{"compound": "Ni2 Pd2 Zn3(100) surface", "space_group": "R3̄m", "system": "10.0 Å slab", "method": "HSE06", "electronic density of states near the Fermi level (within about 0.2 eV) [states/eV per atom]": 0.297}